[ωB97M-V//ωB97X-D3(BJ)] the gas-phase dissociative ionization e⁻ + BO → B + O⁺ + 2 e⁻ (remark: not checked against measurements): thermodynamic threshold energy at 0 K = 22.05 eV
[CCSD(T)//ωB97X-D3(BJ)] gas-phase dissociative electron attachment e⁻ + TeCl(NMe2) → Te(NMe2) + Cl⁻ (remark: not checked against measurements): thermodynamic threshold energy at 0 K = -0.78 eV
[CCSD(T)//ωB97X-D3(BJ)] the gas-phase ion-pair formation e⁻ + iPr → CMe2⁺ + H⁻ + e⁻, parent molecule: isopropyl radical (remark: not checked against measurements): thermodynamic threshold energy at 0 K = 11.32 eV
[B2GP-PLYP-D3(BJ)//ωB97X-D3(BJ)] gas-phase dissociative ionization e⁻ + ZnMe(SiMe3) → Zn(SiMe3)⁺ + CH3 + 2 e⁻ (remark: not checked against measurements): thermodynamic threshold energy at 0 K = 8.75 eV